First-principles data

[HSE06 on r2SCAN geometries] InGaZnO4 (amorphous, low density, 4.75 g/cm³), Ga atom (bonded to 4 O at 1.82 to 1.88 Å) (the highest in coupling of 3 such), defect-free quenched configuration #2 (remark: such values missed their lab check; a learned potential made the glass): quadrupole coupling C_Q of ⁷¹Ga = 13.9 MHz